Calculated properties

Q: What does GGA-PBEsol give for Cl diffusion along the coincidence interface of Rh(111) with TiN(001) (16:11 lattice match, 4.3° rotation, strains of 2.4% and -0.8% in TiN) (remark: the same calculation in r2SCAN missed its lab check; an idealized interface)?
A: The energy of substitutional Cl relative to the lowest-energy Cl configuration there is 0.00 eV and the relative stability of the Cl_Rh–V_Rh pair (energy above the most stable Cl state there) is 0.01 eV.

Task: estimate the HSE result for a Hf-for-Y substitution in cubic Y₂O₃ [Ia3̄] (charge 0, spin 1/2, on the Y site with 6 O at a mean 2.28 Å, about C1 symmetry, nucleus: Y with 6 O at 2.24 to 2.38 Å, 3.81 Å from the atom with the most spin).
Answer: atomic spin population (Voronoi partitioning) 0.131 electrons, site-projected net spin of s character (PAW sphere) 0.005 electrons, p-orbital spin population in the atom's PAW sphere 0.019 electrons, integrated d spin density inside the atomic PAW sphere 0.060 electrons and Nf↑ − Nf↓ in the atom's PAW sphere 0.004 electrons

Task: estimate the ωB97M-V/C-PCM//B3LYP-D4 result for the aqueous GeH₂(SiH₃)-OH + F⁻ reaction (Ge–O cleavage, SiGe cluster model) (1 M etchant, 3 more waters treated explicitly, associative channel) (remark: this method missed its lab check).
Answer: Gibbs free energy change for forming the intermediate adduct from the separated reactants at 25 °C 35.2 kJ mol⁻¹ and ΔG(separated reactants → product complex) at 25 °C 88.2 kJ mol⁻¹

Q: What does r²SCAN on HSE06 geometries give for interstitial Ir in beta-Si₃N₄ (charge -2, spin 1/2, about C3h symmetry, nucleus: N with 3 Si at 1.71 to 1.78 Å, 2.98 Å from the atom with the most spin, mean of 6 alike) (remark: this charge is never the stable one)?
A: The CQ(¹⁴N) is -2.12 MHz and the atomic spin population (Voronoi partitioning) is 0.038 electrons.

Task: estimate the ωB97X-D3(BJ) result for the transition state of the gas-phase ligand exchange Mo(CH2CHCH2)Cp(CO)2 + Al(CH3)2Cl → MoCpCl(CO)2 + Al(CH2CHCH2)(CH3)2 (singlet path, step 1 of 2).
Answer: absolute value of the imaginary frequency 131 cm-1 and Hirshfeld partial charge summed over the first reactant's atoms 0.18 e

Task: estimate the HSE result for a B-for-Si substitution adjacent to interstitial H in hafnon (HfSiO₄) (charge +1, spin 1/2, about C1 symmetry, nucleus: O with 1 B at 1.42 Å and 2 Hf at 2.15 to 2.22 Å, 2.49 Å from the atom with the most spin).
Answer: p-orbital spin population in the atom's PAW sphere 0.035 electrons

Q: What does r²SCAN give for an In atom (bonded to 5 O; to 6 O without the defect; 3.31 Å from the defect) at interstitial H (charge -1; as a hydroxyl; nearest metals Ga at 2.3 Å, Ga at 2.4 Å, Ga at 2.6 Å, Ga at 3.0 Å and In at 3.3 Å) in amorphous In-Ga oxide (In:Ga = 1:2) (remark: such values missed their lab check, which had only other elements; a learned potential made the glass; metals trap two of the electrons, and in HSE06 such forms are almost never as stable as charge +1)?
A: The ¹¹⁵In NMR quadrupolar coupling parameter C_Q is 332 MHz and the ηQ is 0.19.

Task: estimate the r²SCAN ΔSCF on HSE06 geometries result for a Zn atom (bonded to 3 O at 1.92 to 2.04 Å and 1 S at 2.26 Å; bonded to the added S; 1.6 Å into the amorphous InGaZn4O7 from the interface) at an O vacancy with added S (charge 0; 0.1 Å into the amorphous Al2O3 from the interface) in a stack of amorphous Al₂O₃ film on amorphous InGaZn₄O₇ (remark: atoms' shifts narrowly missed their lab check; one small model of the interface; includes a wider rearrangement of the stack).
Answer: Zn 2p chemical shift from the average binding energy in the bulk-like region of the amorphous InGaZn₄O₇ in the absence of the defect 0.28 eV

Q: What does HISS give for a Pt-for-Ti substitution in tetragonal SrTiO₃ (total spin moment of 1 μB in the +1 charge state and 0 μB in the 0 charge state) (remark: depends on the cell's size; may include a distortion of the host itself; such barriers missed their lab check, and real ones can be far lower)?
A: The classical barrier to electron trapping by the defect in charge state +1, from configuration-coordinate curves is 1.50 eV, the electron capture barrier from Marcus theory (initial charge state +1) is 1.50 eV, the classical thermal barrier for hole capture from the 1D configuration-coordinate model, starting charge state 0 is 0.00 eV and the Marcus barrier for valence-band hole capture by the 0 charge state is 0.00 eV.

Q: What does LC-ωPBE give for a Si dangling bond with three O back-bonds near the nitrided SiO₂/Si₀.₇₅Ge₀.₂₅(110) interface, with the Si₀.₇₅Ge₀.₂₅ strained to Si (6.1 Å into the amorphous SiO2 from interface 1, total charge 0, reaction: Si• + HF → Si-F + H) (remark: one path at one site in one model; the released atom ends up bonded, not free; not checked against measurements)?
A: The reverse energy barrier is 2.62 eV.

Task: estimate the r²SCAN result for an O atom (bonded to 1 Ga and 2 Zn; 2.68 Å from the defect) at interstitial H (charge -1; as H on metal; nearest metals Zn at 1.6 Å, Ga at 2.6 Å, Zn at 2.7 Å, Zn at 3.0 Å and Ga at 3.0 Å) in Ga-Zn-O in the amorphous phase (Ga:Zn at. ratio 1:5) (remark: not checked against measurements; a learned potential made the glass; usually not the lowest form at this charge; includes a lasting rearrangement of the glass; without the cell's charged background, about 0.2 eV higher per unit of positive charge; with the core hole its sign may differ).
Answer: initial-state O 1s core-level shift (CLS) from the mean O binding energy in the defect-free film -0.58 eV and initial-state O 1s core-level shift (CLS) from the same atom's binding energy in the pristine structure -0.15 eV

Task: estimate the r²SCAN on HSE06 geometries result for Si on Hf's site next to Sn on Hf's site in monoclinic HfO2 [P21/c] (charge -1, spin 1/2, about C1 symmetry, nucleus: O with 3 Hf at 2.16 to 2.21 Å, 1 Sn at 2.28 Å and 1 O at 2.48 Å, 2.28 Å from the atom with the most spin) (remark: this charge is never the stable one).
Answer: ¹⁷O NQCC -1.30 MHz and atomic spin population (Voronoi partitioning) 0.121 electrons

Task: estimate the r²SCAN+rVV10//rev-vdW-DF2 result for the reaction Ru(C2H5)Cp(CO)2* → RuCp(CO)2* + C2H5* on Ru(10-15) precovered with 1.8 (Cp) per nm² (simulation cell of 1.69 nm² in the surface plane) (remark: the same calculation in rev-vdW-DF2 missed its lab check on clean surfaces' barriers; the barrier may be far too high, as the path may not begin at the reactant's lowest pose; it binds differently on the clean surface).
Answer: ΔEa,app (covered − clean), with gas-phase reference states 0.41 eV

Q: What does LAK on r²SCAN geometries give for an O atom (bonded to 1 In and 2 Ga at 1.82 to 2.26 Å) (the lower in coupling of 2 such) in amorphous In-Ga-Zn oxide (In:Ga:Zn = 2:3:1) (defect-free, quenched sample 3) (remark: such values missed their lab check; a learned potential made the glass)?
A: The ¹⁷O quadrupolar coupling constant C_Q is 4.54 MHz.

Task: estimate the r²SCAN result for a Ga atom (bonded to 4 O; 3.27 Å from the defect) at an O vacancy (charge 0; the missing O was bonded to 3 Ga; nearest metals Ga at 1.4 Å, Ga at 1.5 Å, Ga at 2.3 Å, Ga at 3.3 Å and Ga at 3.3 Å) in Ga₂O₃ (amorphous) (remark: such values missed their lab check; a learned potential made the glass; the sign means little, as η is near 1).
Answer: ⁷¹Ga quadrupole coupling constant (C_Q) -18.6 MHz and ηQ 0.97

Task: estimate the DD-r²SCAN result for Mg on Al's site next to interstitial H in wurtzite AlN [P63mc] (net spin 0 μB at charge 0 and 1 μB at charge -1, in a metastable form at charge -1) (remark: one charge is never the lowest (negative U); one vibration describes it poorly; from an extrapolated curve; such barriers missed their lab check, and real ones can be far lower).
Answer: electron capture barrier from Marcus theory (initial charge state 0) 0.32 eV

Q: What does r²SCAN ΔSCF on HSE06 geometries give for a C atom (bonded to 1 C at 1.37 Å and 2 Si at 1.78 Å; bonded to the added C; 5.9 Å into the 4H-SiC from the interface at the Si face (0001) of 4H-SiC) at interstitial C (charge 0; spin moment 2 μB; 6.8 Å into the 4H-SiC from the interface at the Si face (0001) of 4H-SiC) in a stack of SiO₂ on 4H-SiC(0001) and (000-1) (remark: atoms' shifts narrowly missed their lab check; one small model of the interface; the mean of any spin-split line)?
A: The C 1s BE shift vs. the same atom without the defect is -0.35 eV.

Task: estimate the GGA-PBEsol result for As substituting for Si at the coincidence interface of tetragonal MoSi2(110) with bcc Ta(110) (one solute atom per 1.06 nm², matched at 3:7 surface cells, rotated by 24.7°, Ta strained by 1.4% and -3.1%) (remark: the same calculation in r2SCAN missed its lab check; an idealized interface, with no sites tried inside the Ta; the conductor would break within itself first).
Answer: Rice-Wang ΔW_sep per solute, solute retained on the cleaved MoSi₂ surface (< 0 embrittling) -0.39 eV

Q: What does PBEsol at r²SCAN's lattice give for a P-for-Te substitution adjacent to a P-for-Te substitution in zinc-blende CdTe [F4̄3m] (charge +1, C2v symmetry, local vibrational mode: the 2nd highest of 5, shared by the defect's P and P)?
A: The harmonic frequency calculated in the 64-atom host supercell with one k-point is 299 cm-1.

Task: estimate the r²SCAN+rVV10 result for the reaction N-H* + WF6 → N-WF5* + HF (first ligand exchange) on TiN(111) terminated by a full NH layer at the next N lattice sites (0.93 nm² slab cell).
Answer: TS distance between the H and F atoms that become bonded 1.00 Å, TS distance between the W and N atoms that become bonded 1.98 Å, transition-state interatomic distance of the N–H bond broken in the reaction 1.51 Å, transition-state interatomic distance of the W–F bond broken in the reaction 2.83 Å and lower bound on the size of the imaginary frequency along the reaction coordinate at the TS 80 cm-1

Task: estimate the r²SCAN with semicore states result for an O atom (bonded to 2 In, 1 Ga and 1 Zn at 1.87 to 2.36 Å) in amorphous multicomponent oxide with In, Ga and Zn cations in a mole ratio of 2:1:1 (quenched sample no. 8, free of defects) (remark: such values missed their lab check; a learned potential made the glass).
Answer: ¹⁷O quadrupolar coupling constant C_Q -2.42 MHz

Q: What does rev-vdW-DF2//r²SCAN+rVV10 give for initially clean Rh(111) after adsorption of 12.1 F atoms per nm² (lateral cell area of 0.75 nm²) (remark: a rebuilt layer, which a real surface needn't reach; r2SCAN+rVV10 missed its lab check on level shifts; r2SCAN+rVV10's magnetism here may be an artefact)?
A: The work function (WF) is 6.72 eV and the work function change relative to the unmodified surface is 1.28 eV.

Task: estimate the RPBE on r²SCAN+rVV10 geometries result for single Al adatom on a free-standing pristine 1T-PtS₂ monolayer (remark: the same calculation in r2SCAN+rVV10 missed its lab check; at its deepest site the atom has taken the place of one Pt, which it pushed off).
Answer: −ΔE_ads at the most stable site, relative to the free atom 3.88 eV

Q: What does GGA-PBEsol give for the band of the O-H stretch of hydrogen-bonded OH bonded to Si (one mode per cell) at the reacting site before the step O-H* + O-Ru(EtCp)* → (O)2Ru* + EtCpH (earlier: Ru(EtCp)(dmpd) binds at O-H and loses dmpd as Hdmpd; dmpd = 2,4-dimethylpentadienyl) on OH-terminated amorphous SiO₂ (4.1 OH nm⁻²) (lateral cell size 1.5 nm²) (remark: not checked against measurements; one small patch, and a learned potential made the glass; rough, from few k-points)?
A: The absolute IR intensity A per cell (E ∥ surface, both directions summed) is 5200 km/mol.